Relaxed structures from a DFT study of Ca on Ga's site at the perfect basal screw dislocation in GaN (P63mc)

They can include metastable forms and reference structures, such as a clean host or a free molecule. Learned potentials proposed many of the starting structures, and made any amorphous part.

The defect in the perfect supercell (CaGa287N288, charge +1, net moment 1.5 μB), relaxed in r2SCAN:
576
Lattice="16.5425 -15.5511 0 16.5425 15.5511 0 0 0 12.7345" pbc="T T T"
N 18.381 -13.425 -0.001
Ga 14.704 -12.962 0.001
N 14.704 -11.008 0
N 20.24 -10.979 0
Ga 12.866 -10.371 -0.001
Ga 18.381 -10.389 0
N 12.865 -8.418 0
N 18.381 -8.422 0
N 23.895 -8.418 0.001
Ga 9.192 -7.782 0
Ga 14.702 -7.774 0.001
Ga 20.217 -7.783 0.001
N 9.193 -5.829 0
N 14.704 -5.823 0
N 20.218 -5.827 0
N 25.731 -5.828 0
Ga 7.355 -5.192 0
Ga 12.867 -5.187 0
Ga 18.381 -5.19 0
Ga 23.894 -5.188 0
N 7.356 -3.238 0
N 12.868 -3.235 0
N 18.38 -3.236 0
N 23.891 -3.235 0
N 29.4 -3.238 0
Ga 3.744 -2.626 0.001
Ga 9.196 -2.598 0.001
Ga 14.707 -2.598 0
Ga 20.217 -2.597 0.001
Ga 25.728 -2.598 0.001
N 3.966 -0.734 0.001
N 9.207 -0.646 0
N 14.708 -0.644 0
N 20.217 -0.644 0
N 25.725 -0.645 0
N 31.243 -0.647 0
Ga 7.369 -0.009 0.001
Ga 12.872 -0.005 0
Ga 18.38 -0.006 0
Ga 23.889 -0.005 0
Ga 29.398 -0.005 0.001
N 7.357 1.946 0.001
N 12.869 1.948 0
N 18.38 1.947 0
N 23.892 1.948 0
N 29.405 1.947 0
Ga 3.678 2.614 0.001
Ga 9.194 2.586 0.001
Ga 14.707 2.587 0.001
Ga 20.218 2.586 0
Ga 25.73 2.587 0
N 9.193 4.539 0
N 14.705 4.54 0
N 20.218 4.538 0
N 25.732 4.539 0
Ga 7.354 5.18 0
Ga 12.866 5.175 0
Ga 18.381 5.177 0
Ga 23.895 5.176 0
N 12.863 7.127 0.001
N 18.381 7.131 0
N 23.897 7.127 0
Ga 9.19 7.77 0.001
Ga 14.701 7.759 0.001
Ga 20.216 7.772 0
N 14.695 9.708 0
N 20.216 9.731 0
Ga 12.861 10.358 0
Ga 18.381 10.386 0
Ga 14.696 12.946 0.001
N 15.616 -13.601 1.597
Ga 17.461 -12.935 1.591
N 11.946 -11.01 1.591
N 17.45 -10.979 1.609
Ga 15.617 -10.361 1.594
Ga 21.145 -10.361 1.594
N 10.109 -8.42 1.592
N 15.619 -8.41 1.592
N 21.141 -8.41 1.596
Ga 11.947 -7.78 1.592
Ga 17.463 -7.783 1.591
Ga 22.977 -7.777 1.593
N 6.441 -5.836 1.592
N 11.949 -5.827 1.592
N 17.462 -5.827 1.592
N 22.976 -5.825 1.592
Ga 10.112 -5.19 1.592
Ga 15.625 -5.189 1.592
Ga 21.137 -5.189 1.591
Ga 26.649 -5.19 1.592
N 4.614 -3.263 1.613
N 10.114 -3.237 1.592
N 15.625 -3.235 1.592
N 21.136 -3.235 1.592
N 26.646 -3.237 1.592
Ga 6.447 -2.598 1.599
Ga 11.951 -2.597 1.592
Ga 17.462 -2.597 1.592
Ga 22.973 -2.597 1.592
Ga 28.483 -2.599 1.594
N 6.494 -0.648 1.618
N 11.956 -0.644 1.592
N 17.463 -0.644 1.592
N 22.972 -0.644 1.591
N 28.478 -0.645 1.592
Ga 4.658 -0.004 1.609
Ga 10.119 -0.005 1.594
Ga 15.626 -0.006 1.591
Ga 21.135 -0.006 1.591
Ga 26.642 -0.005 1.591
Ga 32.114 -0.003 1.633
N 10.113 1.948 1.593
N 15.625 1.947 1.592
N 21.136 1.947 1.592
N 26.648 1.948 1.592
N 4.605 1.95 1.595
Ga 6.441 2.59 1.594
Ga 11.95 2.586 1.593
Ga 17.462 2.585 1.592
Ga 22.973 2.586 1.592
Ga 28.486 2.589 1.592
N 6.44 4.543 1.594
N 11.948 4.538 1.592
N 17.462 4.539 1.591
N 22.975 4.539 1.592
Ga 10.111 5.178 1.592
Ga 15.625 5.177 1.592
Ga 21.137 5.177 1.59
Ga 26.651 5.179 1.591
N 10.108 7.131 1.592
N 15.625 7.131 1.593
N 21.138 7.131 1.59
Ga 11.946 7.768 1.592
Ga 17.463 7.771 1.59
Ga 22.979 7.764 1.592
N 11.944 9.721 1.592
N 17.462 9.731 1.588
Ga 15.61 10.343 1.592
Ga 21.145 10.344 1.601
N 15.594 12.287 1.595
Ga 17.428 12.917 1.647
N 17.312 14.812 1.847
N 18.382 -13.599 3.189
Ga 14.698 -12.96 3.186
N 14.699 -11.008 3.186
N 20.219 -11.007 3.183
Ga 12.863 -10.371 3.184
Ga 18.381 -10.36 3.188
N 12.865 -8.418 3.184
N 18.383 -8.409 3.187
N 23.896 -8.418 3.185
Ga 9.191 -7.782 3.184
Ga 14.703 -7.777 3.185
Ga 20.22 -7.774 3.186
N 9.194 -5.83 3.184
N 14.705 -5.825 3.185
N 20.219 -5.823 3.184
N 25.731 -5.828 3.184
Ga 7.357 -5.193 3.185
Ga 12.867 -5.188 3.183
Ga 18.38 -5.188 3.183
Ga 23.893 -5.188 3.184
N 7.363 -3.241 3.189
N 12.869 -3.236 3.184
N 18.38 -3.235 3.184
N 23.891 -3.236 3.184
N 29.396 -3.241 3.187
Ga 3.681 -2.603 3.186
Ga 9.199 -2.599 3.187
Ga 14.707 -2.597 3.184
Ga 20.217 -2.598 3.184
Ga 25.728 -2.598 3.184
N 3.681 -0.646 3.184
N 9.214 -0.646 3.192
N 14.709 -0.644 3.184
N 20.217 -0.644 3.183
N 25.725 -0.645 3.183
N 31.191 -0.649 3.217
Ga 1.836 0.001 3.232
Ga 7.383 0 3.201
Ga 12.872 -0.005 3.184
Ga 18.381 -0.006 3.183
Ga 23.888 -0.005 3.183
Ga 29.373 0 3.194
N 12.869 1.947 3.184
N 18.381 1.947 3.183
N 23.892 1.947 3.183
N 7.362 1.952 3.189
N 29.399 1.951 3.186
Ga 3.679 2.589 3.182
Ga 9.198 2.59 3.186
Ga 14.707 2.586 3.184
Ga 20.218 2.586 3.183
Ga 25.729 2.587 3.184
N 9.194 4.541 3.185
N 14.705 4.539 3.183
N 20.218 4.539 3.183
N 25.732 4.539 3.183
Ga 7.356 5.18 3.185
Ga 12.867 5.176 3.183
Ga 18.38 5.176 3.182
Ga 23.894 5.176 3.184
N 12.864 7.129 3.184
N 18.379 7.13 3.182
N 23.896 7.129 3.185
Ga 9.19 7.77 3.185
Ga 14.703 7.763 3.186
Ga 20.221 7.759 3.186
N 14.699 9.715 3.188
N 20.223 9.708 3.189
Ga 18.387 10.342 3.192
Ga 12.861 10.358 3.185
N 18.393 12.286 3.205
Ga 14.689 12.95 3.189
N 15.622 -13.605 4.776
Ga 17.46 -12.957 4.776
N 11.944 -11.01 4.777
N 17.46 -11.006 4.778
Ga 15.622 -10.369 4.775
Ga 21.139 -10.37 4.774
N 10.109 -8.42 4.776
N 15.623 -8.417 4.776
N 21.139 -8.417 4.777
Ga 11.947 -7.78 4.776
Ga 17.462 -7.776 4.777
Ga 22.976 -7.78 4.776
N 6.436 -5.831 4.776
N 11.95 -5.828 4.776
N 17.461 -5.824 4.776
N 22.974 -5.827 4.776
Ga 10.112 -5.19 4.776
Ga 15.624 -5.187 4.775
Ga 21.137 -5.187 4.776
Ga 26.648 -5.191 4.776
N 4.602 -3.239 4.778
N 10.116 -3.238 4.778
N 15.625 -3.234 4.776
N 21.135 -3.234 4.776
N 26.644 -3.238 4.777
Ga 6.44 -2.599 4.777
Ga 11.953 -2.598 4.777
Ga 17.463 -2.597 4.775
Ga 22.972 -2.597 4.776
Ga 28.48 -2.599 4.778
N 0.91 -0.651 4.817
N 6.444 -0.645 4.779
N 11.959 -0.645 4.778
N 17.464 -0.644 4.775
N 22.971 -0.644 4.774
N 28.466 -0.647 4.784
Ga 4.607 -0.004 4.775
Ga 10.124 -0.004 4.781
Ga 15.627 -0.005 4.775
Ga 21.134 -0.006 4.774
Ga 26.634 -0.004 4.778
Ga 32.155 -0.007 4.779
N 4.6 1.949 4.776
N 10.116 1.949 4.778
N 15.625 1.947 4.775
N 21.136 1.947 4.775
N 26.645 1.948 4.777
Ga 6.438 2.59 4.777
Ga 11.952 2.587 4.777
Ga 17.463 2.585 4.775
Ga 22.973 2.586 4.775
Ga 28.483 2.59 4.778
N 6.435 4.542 4.776
N 11.95 4.54 4.776
N 17.462 4.538 4.775
N 22.975 4.537 4.775
Ga 10.112 5.179 4.776
Ga 15.624 5.174 4.776
Ga 21.138 5.174 4.776
Ga 26.649 5.179 4.775
N 10.109 7.131 4.776
N 15.622 7.127 4.777
N 21.14 7.125 4.777
Ga 11.946 7.768 4.777
Ga 17.46 7.761 4.777
Ga 22.977 7.767 4.776
N 11.943 9.721 4.777
N 17.458 9.713 4.779
Ga 15.622 10.357 4.775
Ga 21.141 10.358 4.777
N 15.621 12.312 4.775
Ga 17.461 12.947 4.782
N 18.385 -13.596 6.368
Ga 14.701 -12.964 6.367
N 14.702 -11.011 6.367
N 20.22 -11.007 6.367
Ga 12.865 -10.371 6.367
Ga 18.381 -10.368 6.367
N 12.866 -8.419 6.367
N 18.381 -8.416 6.367
N 23.895 -8.418 6.368
Ga 9.191 -7.782 6.367
Ga 14.705 -7.779 6.367
Ga 20.219 -7.779 6.368
N 9.193 -5.829 6.367
N 14.706 -5.826 6.367
N 20.218 -5.825 6.367
N 25.73 -5.828 6.367
Ga 7.356 -5.191 6.367
Ga 12.868 -5.189 6.367
Ga 18.381 -5.186 6.367
Ga 23.892 -5.189 6.367
N 7.359 -3.238 6.367
N 12.871 -3.236 6.367
N 18.381 -3.234 6.367
N 23.889 -3.237 6.367
N 29.404 -3.238 6.367
Ga 3.681 -2.6 6.367
Ga 9.197 -2.598 6.368
Ga 14.708 -2.597 6.368
Ga 20.218 -2.596 6.368
Ga 25.725 -2.599 6.368
N 3.685 -0.644 6.368
N 9.199 -0.644 6.367
N 14.711 -0.644 6.367
N 20.218 -0.643 6.367
N 25.718 -0.646 6.367
N 31.231 -0.647 6.367
Ga 1.855 0.008 6.365
Ga 7.361 -0.004 6.367
Ga 12.876 -0.005 6.367
Ga 18.38 -0.006 6.367
Ga 23.884 -0.005 6.367
Ga 29.394 -0.005 6.366
N 7.357 1.949 6.368
N 12.871 1.948 6.368
N 18.38 1.947 6.367
N 23.89 1.947 6.367
N 29.404 1.948 6.367
Ga 3.682 2.592 6.368
Ga 9.195 2.588 6.368
Ga 14.708 2.585 6.368
Ga 20.218 2.584 6.367
Ga 25.727 2.588 6.367
N 9.192 4.541 6.368
N 14.705 4.537 6.367
N 20.219 4.536 6.367
N 25.73 4.54 6.367
Ga 7.353 5.18 6.367
Ga 12.868 5.178 6.367
Ga 18.381 5.174 6.367
Ga 23.893 5.177 6.367
N 12.866 7.13 6.368
N 18.382 7.126 6.367
N 23.895 7.13 6.367
Ga 9.19 7.77 6.368
Ga 14.703 7.767 6.368
Ga 20.22 7.765 6.367
N 14.701 9.721 6.367
N 20.221 9.718 6.367
Ga 12.863 10.359 6.367
Ga 18.382 10.353 6.366
N 18.386 12.305 6.367
Ga 14.699 12.951 6.367
N 0.908 -0.653 7.915
N 15.622 -13.605 7.959
Ga 17.459 -12.956 7.958
N 11.943 -11.01 7.957
N 17.46 -11.006 7.956
Ga 15.621 -10.369 7.958
Ga 21.139 -10.369 7.96
N 10.109 -8.42 7.959
N 15.623 -8.416 7.959
N 21.139 -8.417 7.959
Ga 11.947 -7.78 7.959
Ga 17.461 -7.776 7.958
Ga 22.976 -7.78 7.96
N 6.436 -5.831 7.958
N 11.95 -5.828 7.958
N 17.461 -5.824 7.958
N 22.974 -5.827 7.959
Ga 10.112 -5.19 7.958
Ga 15.624 -5.187 7.958
Ga 21.137 -5.187 7.958
Ga 26.648 -5.191 7.958
N 4.602 -3.239 7.956
N 10.116 -3.238 7.957
N 15.625 -3.234 7.959
N 21.135 -3.234 7.959
N 26.644 -3.238 7.958
Ga 6.441 -2.599 7.958
Ga 11.953 -2.598 7.959
Ga 17.463 -2.597 7.96
Ga 22.972 -2.597 7.96
Ga 28.48 -2.6 7.957
N 6.444 -0.645 7.957
N 11.958 -0.645 7.957
N 17.464 -0.644 7.96
N 22.971 -0.644 7.96
N 28.466 -0.647 7.95
Ga 4.608 -0.004 7.958
Ga 10.124 -0.004 7.954
Ga 15.627 -0.005 7.96
Ga 21.134 -0.006 7.96
Ga 26.634 -0.004 7.955
Ga 32.154 -0.007 7.952
N 4.6 1.949 7.959
N 10.116 1.949 7.958
N 15.625 1.947 7.96
N 21.136 1.947 7.96
N 26.645 1.948 7.958
Ga 6.438 2.59 7.959
Ga 11.952 2.587 7.959
Ga 17.463 2.585 7.96
Ga 22.973 2.586 7.96
Ga 28.483 2.59 7.957
N 6.435 4.542 7.959
N 11.949 4.54 7.959
N 17.462 4.538 7.96
N 22.975 4.538 7.959
Ga 10.112 5.179 7.958
Ga 15.624 5.174 7.958
Ga 21.138 5.174 7.958
Ga 26.649 5.179 7.958
N 10.109 7.131 7.959
N 15.622 7.126 7.958
N 21.14 7.125 7.957
Ga 11.946 7.768 7.959
Ga 17.46 7.761 7.957
Ga 22.977 7.767 7.959
N 11.943 9.721 7.958
N 17.458 9.713 7.955
Ga 15.621 10.357 7.958
Ga 21.141 10.358 7.957
N 15.621 12.312 7.959
Ga 17.461 12.945 7.951
N 18.381 -13.599 9.546
Ga 14.697 -12.959 9.548
N 14.699 -11.008 9.548
Ga 12.862 -10.37 9.549
Ga 18.381 -10.359 9.545
N 18.383 -8.408 9.547
Ga 20.22 -7.774 9.55
N 14.705 -5.824 9.55
Ga 7.357 -5.193 9.549
N 7.363 -3.241 9.546
N 29.396 -3.242 9.548
Ga 3.682 -2.604 9.548
Ga 9.2 -2.599 9.549
N 31.191 -0.65 9.516
N 9.214 -0.646 9.544
Ga 1.841 0.005 9.493
Ga 7.383 0 9.533
Ga 29.37 0 9.54
N 7.362 1.951 9.547
N 29.399 1.951 9.549
Ga 7.356 5.18 9.55
N 23.896 7.129 9.55
Ga 14.703 7.763 9.549
Ga 20.221 7.759 9.549
N 14.698 9.714 9.546
N 20.223 9.708 9.545
Ga 18.387 10.339 9.541
Ga 12.86 10.357 9.55
N 18.393 12.285 9.527
Ga 14.688 12.949 9.545
N 20.219 -11.007 9.551
N 12.865 -8.418 9.55
N 23.896 -8.418 9.551
Ga 9.191 -7.782 9.551
Ga 14.703 -7.776 9.55
N 9.194 -5.83 9.55
N 20.219 -5.822 9.55
N 25.731 -5.828 9.551
Ga 12.867 -5.188 9.55
Ga 18.38 -5.188 9.551
Ga 23.893 -5.188 9.55
N 12.869 -3.235 9.551
N 18.38 -3.235 9.551
N 23.891 -3.235 9.551
Ga 14.707 -2.597 9.552
Ga 20.217 -2.597 9.552
Ga 25.728 -2.598 9.551
N 3.681 -0.646 9.552
N 14.709 -0.644 9.551
N 20.217 -0.644 9.552
N 25.726 -0.644 9.552
Ga 12.872 -0.005 9.55
Ga 18.381 -0.006 9.551
Ga 23.888 -0.005 9.551
N 12.869 1.948 9.551
N 18.381 1.947 9.552
N 23.892 1.947 9.551
Ga 3.68 2.591 9.554
Ga 9.198 2.59 9.55
Ga 14.707 2.586 9.552
Ga 20.218 2.586 9.552
Ga 25.729 2.587 9.552
N 9.194 4.541 9.55
N 14.705 4.539 9.551
N 20.218 4.539 9.552
N 25.732 4.539 9.551
Ga 12.867 5.176 9.551
Ga 18.38 5.176 9.552
Ga 23.894 5.176 9.55
N 12.864 7.129 9.551
N 18.379 7.13 9.553
Ga 9.19 7.77 9.551
N 17.298 14.804 10.864
N 15.616 -13.601 11.138
Ga 17.461 -12.932 11.145
N 11.946 -11.01 11.143
N 17.45 -10.978 11.124
Ga 15.617 -10.36 11.139
Ga 21.144 -10.361 11.14
N 10.109 -8.42 11.143
N 15.618 -8.409 11.142
N 21.141 -8.409 11.139
Ga 11.947 -7.78 11.143
Ga 17.462 -7.783 11.145
Ga 22.977 -7.777 11.143
N 6.441 -5.836 11.142
N 11.949 -5.827 11.142
N 17.462 -5.827 11.143
N 22.976 -5.825 11.143
Ga 10.112 -5.19 11.142
Ga 15.625 -5.189 11.142
Ga 21.137 -5.189 11.143
Ga 26.649 -5.19 11.142
N 4.614 -3.263 11.122
N 10.113 -3.237 11.143
N 15.625 -3.235 11.143
N 21.136 -3.235 11.143
N 26.646 -3.237 11.143
Ga 6.448 -2.599 11.136
Ga 11.951 -2.597 11.143
Ga 17.462 -2.597 11.143
Ga 22.973 -2.597 11.143
Ga 28.483 -2.599 11.143
N 6.493 -0.649 11.117
N 11.955 -0.644 11.142
N 17.463 -0.644 11.143
N 22.972 -0.644 11.143
N 28.479 -0.645 11.143
Ga 4.659 -0.004 11.127
Ga 10.119 -0.005 11.141
Ga 15.626 -0.006 11.143
Ga 21.135 -0.006 11.143
Ga 26.641 -0.005 11.144
Ga 32.103 0.001 11.103
N 10.113 1.948 11.143
N 15.625 1.948 11.143
N 21.136 1.947 11.143
N 26.648 1.948 11.143
N 4.605 1.95 11.14
Ga 6.441 2.59 11.142
Ga 11.95 2.586 11.143
Ga 17.462 2.586 11.143
Ga 22.974 2.586 11.143
Ga 28.486 2.589 11.144
N 6.44 4.543 11.141
N 11.948 4.538 11.143
N 17.462 4.539 11.143
N 22.975 4.539 11.143
Ga 10.111 5.178 11.143
Ga 15.625 5.177 11.142
Ga 21.137 5.177 11.144
Ga 26.651 5.179 11.142
N 10.108 7.131 11.143
N 15.625 7.131 11.142
N 21.138 7.131 11.145
Ga 11.946 7.768 11.143
Ga 17.463 7.771 11.146
Ga 22.979 7.764 11.143
N 11.944 9.721 11.143
N 17.462 9.731 11.146
Ga 15.61 10.341 11.142
Ga 21.145 10.344 11.133
N 15.593 12.286 11.139
Ga 17.427 12.906 11.087
Ca 1.829 -0.12 12.72
N 18.38 12.379 12.733
